Calculated properties

| Formula | Symmetry | Case | Method | Remark | Result |
|---|---|---|---|---|---|
| Ca₃Cu₂Mn₂As₄ | P3̄m1, no. 164 | - | DFT (LDA) | - | mean density of states in a window of roughly ±0.4 eV centred on E_F 0.268 states/eV per atom; largest local spin magnetic moment μ_spin 4.165 Bohr magnetons |
| Sc₃PdGa₅ | P31m, no. 157 | neutral native Ga interstitial (Gaᵢ), 27-atom supercell | r2SCAN+D3(BJ)-ATM | - | mean density of states in a window of roughly ±0.4 eV centred on E_F 0.343 states/eV per atom |
| VMoMnFeAl | R3m, no. 160 | neutral vacant Mn site (Va_{Mn}), 35-atom supercell | r2SCAN+rVV10 | - | mean density of states in a window of roughly ±0.4 eV centred on E_F 0.616 states/eV per atom |
| YbFe₄Ge₂ | P4₂/mnm, no. 136 | - | BEEF-vdW | 4f moments left out | mean density of states in a window of roughly ±0.4 eV centred on E_F 0.935 states/eV per atom; spin polarisation in the vicinity of the Fermi level -29.28 %; largest local spin magnetic moment μ_spin 1.251 Bohr magnetons |
| Sc4GeAs2Se | P2/m | Ti substituting for Sc (next to 3 As, 1 Ge and 2 Se), 12.5% Ti | HSE12s | - | mean density of states in a window of roughly ±0.4 eV centred on E_F 0.218 states/eV per atom |
| MoIrCo3Ni3 | P-4m2 | - | r2SCAN+rVV10 | - | mean density of states in a window of roughly ±0.4 eV centred on E_F 0.986 states/eV per atom; spin polarisation in the vicinity of the Fermi level -7.77 %; largest local spin magnetic moment μ_spin 1.790 Bohr magnetons |
| TaSe3 | P21/m | Sr substituting for Ta (site 1 of 2), 1 in 12 | r2SCAN+SOC | - | mean density of states in a window of roughly ±0.4 eV centred on E_F 0.154 states/eV per atom |
| ordered Hf₀.₅Ti₀.₅N | P6₃/mmc, no. 194 | neutral native N interstitial (Nᵢ), 32-atom supercell | rev-vdW-DF2 | - | mean density of states in a window of roughly ±0.4 eV centred on E_F 0.179 states/eV per atom |
| LaNiCu₁₁ | P1̄, no. 2 | neutral Ni antisite on the Cu site (NiCu) (next to 12 Cu, 1 La and 1 Ni), 26-atom supercell | DFT (r2SCAN) | - | mean density of states in a window of roughly ±0.4 eV centred on E_F 0.397 states/eV per atom |
| Fe₃Co₅Pd₂ | P3m1, no. 156 | Fe-site Al (AlFe) (site 3 of 3), 16.7% Al-doped | PBEsol+SOC | - | mean density of states in a window of roughly ±0.4 eV centred on E_F 1.190 states/eV per atom; net spin magnetisation per cell 30.33 Bohr magnetons; largest local spin magnetic moment μ_spin 2.714 Bohr magnetons; largest magnitude of the atomic orbital moment μ_L 0.100 Bohr magnetons |
| Nb₄RhPt₃ | P4/mmm, no. 123 | - | DFT-PBEsol | - | mean density of states in a window of roughly ±0.4 eV centred on E_F 0.702 states/eV per atom |
| Ti₂AlC | R3m, no. 160 | Ti-site Zr (ZrTi) (site 1 of 2), 1/14 substitution | DFT (r2SCAN) | - | mean density of states in a window of roughly ±0.4 eV centred on E_F 0.407 states/eV per atom |
| LaCu₂SnSb | Cmme, no. 67 | - | SG4 | - | mean density of states in a window of roughly ±0.4 eV centred on E_F 0.227 states/eV per atom |
| LaY₃Po₄ | Pm3̄m, no. 221 | - | r2SCAN+SOC | - | mean density of states in a window of roughly ±0.4 eV centred on E_F 0.716 states/eV per atom |
| Sc₃Zr₃FeBi₂ | P6̄2m, no. 189 | neutral Sc antisite on the Zr site (ScZr), 27-atom supercell | hybrid DFT (HSE06) | doubtful: the cells may differ in a second way, such as a distortion that only some of them made, so their differences needn't come from the stated change | mean density of states in a window of roughly ±0.4 eV centred on E_F 0.637 states/eV per atom |
| Au₅CuBi | P4/mmm, no. 123 | Bi-site Ge (GeBi), 1/4 substitution | HISS | - | mean density of states in a window of roughly ±0.4 eV centred on E_F 0.274 states/eV per atom |
| Yb₅Cu₂Cd | I4/mcm, no. 140 | neutral vacant Yb site (VYb) (14-fold site), 32-atom supercell | hybrid DFT (HSE06) | doubtful | mean density of states in a window of roughly ±0.4 eV centred on E_F 0.495 states/eV per atom |
| Ca₂Ni₃GaSi₄ | P4̄m2, no. 115 | Ca-site Hf (HfCa), 1/8 substitution | OFR2 | - | mean density of states in a window of roughly ±0.4 eV centred on E_F 0.373 states/eV per atom |
| Ni₅AlSe₂ | - | neutral Ni antisite on the Al site (NiAl) in a sheet, 32-atom supercell | DFT-PBEsol | - | mean density of states in a window of roughly ±0.4 eV centred on E_F 0.764 states/eV per atom; spin polarisation in the vicinity of the Fermi level -12.90 %; largest local spin magnetic moment μ_spin 0.840 Bohr magnetons |
| NbSe2 | P63/mmc | - | HSE06+D3(BJ) | - | mean density of states in a window of roughly ±0.4 eV centred on E_F 0.478 states/eV per atom |
| Mn₄C | Pm3̄m, no. 221 | C-site P (PC), 1/7 substitution | r2SCAN+rVV10 | - | mean density of states in a window of roughly ±0.4 eV centred on E_F 0.762 states/eV per atom; spin polarisation in the vicinity of the Fermi level -37.15 %; net spin magnetisation per cell 98.19 Bohr magnetons; largest local spin magnetic moment μ_spin 4.167 Bohr magnetons |
| ScMn₄Al₈ | C2/m, no. 12 | Al-site Zn (ZnAl) (12-fold site), 1/16 substitution | DFT-PBEsol | - | mean density of states in a window of roughly ±0.4 eV centred on E_F 0.694 states/eV per atom |
| α-WC | - | - | DFT (LDA) | - | mean density of states in a window of roughly ±0.4 eV centred on E_F 0.172 states/eV per atom |
| HfTa2WSi2 | Fmm2 | neutral Si-on-Ta antisite, 36-atom cell | HISS | - | mean density of states in a window of roughly ±0.4 eV centred on E_F 0.404 states/eV per atom |
| Mo3IrPt2 | P2/m | - | DFT (LDA) | - | mean density of states in a window of roughly ±0.4 eV centred on E_F 0.618 states/eV per atom |
| C15 TaCr₂ | - | Ta-site Fe (FeTa), 1/8 substitution | DFT (r2SCAN) | - | mean density of states in a window of roughly ±0.4 eV centred on E_F 0.808 states/eV per atom; spin polarisation in the vicinity of the Fermi level 0.05 %; net spin magnetisation per cell 5.291 Bohr magnetons; largest local spin magnetic moment μ_spin 3.217 Bohr magnetons |
| LiNi₂P₂ | I4/mmm, no. 139 | neutral vacant P site (VP), 25-atom supercell | DFT (r2SCAN) | - | mean density of states in a window of roughly ±0.4 eV centred on E_F 0.518 states/eV per atom |
| HfNb₂P | Cmcm, no. 63 | Hf-site Ti (TiHf), 1/6 substitution | hybrid DFT (HSE06) | - | mean density of states in a window of roughly ±0.4 eV centred on E_F 0.348 states/eV per atom |
| Ni₂Ge | P6₃/mmc, no. 194 | - | DFT-PBEsol | - | mean density of states in a window of roughly ±0.4 eV centred on E_F 0.566 states/eV per atom |
| Mo₃Ir | Pm3̄n, no. 223 | Mo-site Hf (HfMo), 1/24 substitution | DFT (r2SCAN) | - | mean density of states in a window of roughly ±0.4 eV centred on E_F 1.036 states/eV per atom |
| Ca₂Pt₃CuAl₄ | P4̄m2, no. 115 | neutral vacant Ca site (VCa), 30-atom supercell | DFT-PBEsol | doubtful: it relaxed to a cell whose proportions differ from the given one's by over 8% | mean density of states in a window of roughly ±0.4 eV centred on E_F 0.485 states/eV per atom |
| SrCu₇O₁₂ | Im3̄, no. 204 | O-site C (CO), 1/24 substitution | DFT-PBEsol | - | mean density of states in a window of roughly ±0.4 eV centred on E_F 0.592 states/eV per atom |